SnLa2O5(010) surface (Pbam), 9.7 Å film / PBEsol+D3 / ionization potential: 4.09 eV
SnPtO4, Ge substituting for Sn in a sheet, 25% Ge / SCAN / ionization potential: 7.74 eV
ScIrBi (F-43m) / WC / density of states within about 0.4 eV of the Fermi level: 0.813 states/eV per atom
Cu4Ga3AlO8 (P2/m), Pb substituting for Cu (site 1 of 2), 1 in 8 / GGA-PBEsol / substitution energy: 1.16 eV
IrCs3O4 (I4/mmm) / rMS-RPBEl / largest spin moment on one atom: 0.935 μB
CuAu2 (P-62m), neutral interstitial N, 27-atom cell, Au-rich / r²SCAN / defect formation energy: 2.93 eV
Ga7P6As (R3), substitutional N on the P site (site 1 of 2), 1 in 12 / r²SCAN / lattice constant a: 10.12 Å / lattice constant c: 9.369 Å / mean distance from the doped site to its 4 nearest neighbours: 2.038 Å / change in volume per atom: -3.837 %
Sn2Zn2AsSb3 (C2), substitutional Te on the Sb site (site 1 of 2), 1 in 12 / LDA (remark: doubtful: it includes the strain energy of another functional's geometry) / substitution energy: 0.08 eV
Li6NCl3(11-20) surface (P-3m1), 3.6 Å film / r²SCAN / ionization potential: 3.18 eV
CrLaS3(010) surface (Pnma), 5.7 Å film / HSE / surface energy: 0.98 J/m²
SnCdPbTe3(100) surface (Imm2), 4.4 Å film / GGA-PBEsol / surface energy: 0.25 J/m²
Co2Pt (C2/m), (100) surface, 3.9 Å film / HSEsol / density of states within about 0.2 eV of the Fermi level: 0.252 states/eV per atom / spin polarisation near the Fermi level: -5.46 % / largest spin moment on one atom: 2.371 μB
MgK2H3F(010) surface (Immm), 10.1 Å film / HSE / electron affinity: 0.88 eV
MnWO4 (P-1), neutral W vacancy, 36-atom cell, from the pure elements / GGA-PBEsol / defect formation energy: 3.98 eV
AgAu8Pd2(001) surface (C2/m), 12.3 Å film / GGA-PBEsol / surface energy: 1.51 J/m²
V3Ag2S6Se(10-10) surface (P-62m), 4.7 Å film / r2SCAN+rVV10 / work function: 5.20 eV
ordered Sr0.5Ca0.5Si2(11-20) surface (P-3m1), 3.9 Å film / GGA-PBEsol / work function: 3.89 eV
SnGa2ZnN4 (I-4) / HSE / calculated widest gap near the Fermi level: 1.952 eV / calculated gap between filled and empty levels: 1.952 eV
Mn2Cr2V7Ta (I4mm) / r²SCAN / density of states within about 0.4 eV of the Fermi level: 0.840 states/eV per atom / energy of mixing from V4CrMn and Ta4CrMn in the P4/mmm structure: 20.15 meV/atom
TiHfS2Se2 (P3m1), substitutional As on the S site (site 2 of 4), 1 in 12 / GAM (remark: doubtful: it includes the strain energy of another functional's geometry) / substitution energy: 2.64 eV
AlYGe (I4/mmm), neutral Y vacancy defect, 30-atom cell / r²SCAN / mean outward shift of the defect site's first shell of neighbours: -0.087 Å / largest shift of a host atom: 0.108 Å
La3Pd2Ag (R-3c) / GGA-PBEsol / energy of formation: -0.48 eV per atom
Ag5Au3 (Pmm2) / mBEEF (remark: doubtful: it includes the strain energy of another functional's geometry) / energy of formation: -0.04 eV per atom
CdPb5S6(10-10) surface (P-3m1), 7.1 Å film / MS-PBEl / calculated band gap: 1.14 eV